First-principles data

GeSi<sub>2</sub>N<sub>4</sub> [Pm], -3% strain applied along the [100] axis
functional: PBEsol
volume: 11 A^3/atom

cubic RbGeBr<sub>3</sub>
functional: PET-OMat-S (machine-learned potential)
incompressibility: 23 GPa